First-principles data

Compound  Symmetry  System  Method  Result
PdAuIn<sub>4</sub>  P4/mmm, tetragonal  neutral antisite palladium on the gold sublattice, supercell of 24 atoms  HSE06 hybrid DFT  mean density of states in a window of roughly ±0.4 eV centred on E<sub>F</sub> 0.328 states/eV per atom
Sn<sub>4</sub>As<sub>3</sub>S  Cmmm, orthorhombic  -  DFT-LDA  mean density of states in a window of roughly ±0.4 eV centred on E<sub>F</sub> 0.433 states/eV per atom
purple plague (AuAl<sub>2</sub>)  Fm-3m, cubic  gallium-for-gold substitution, 5% Ga substitution  r2SCAN meta-GGA  mean density of states in a window of roughly ±0.4 eV centred on E<sub>F</sub> 0.266 states/eV per atom
LaMnNP  P4/nmm, tetragonal  -  DFT (PBEsol)  mean density of states in a window of roughly ±0.4 eV centred on E<sub>F</sub> 0.445 states/eV per atom; spin polarization ratio near the Fermi energy -14.05 %; largest on-site spin moment 1.411 Bohr magnetons
Au<sub>5</sub>AgSb  P4/mmm, tetragonal  neutral antisite gold on the silver sublattice, supercell of 28 atoms  HSE06 hybrid DFT  mean density of states in a window of roughly ±0.4 eV centred on E<sub>F</sub> 0.304 states/eV per atom
CaTi<sub>2</sub>O<sub>4</sub>  Cmcm, orthorhombic  -  r2SCAN+SOC  mean density of states in a window of roughly ±0.4 eV centred on E<sub>F</sub> 0.416 states/eV per atom
Co<sub>3</sub>Sn<sub>2</sub>Se<sub>2</sub>  R-3m, rhombohedral  -  DFT-LDA  mean density of states in a window of roughly ±0.4 eV centred on E<sub>F</sub> 0.682 states/eV per atom; spin polarization ratio near the Fermi energy 4.61 %; largest on-site spin moment 0.294 Bohr magnetons
CaAu5Ge2  Immm  -  rev-vdW-DF2  mean density of states in a window of roughly ±0.4 eV centred on E<sub>F</sub> 0.333 states/eV per atom